First-principles data

Mg2Pb4Se5I (P2/m), close pair | r2SCAN meta-GGA (remark: doubtful: the cells may differ in a second way, such as a distortion that only some of them made, so their differences needn't come from the stated change) | defect pairing energy (negative when pairing is favourable): -0.221 eV
Ni₂Ba₆SiO₇ (#1), intermediate pair configuration | DFT (PBEsol) (remark: doubtful: the reference from which the result counts may be unsound) | defect pairing energy (negative when pairing is favourable): -1.685 eV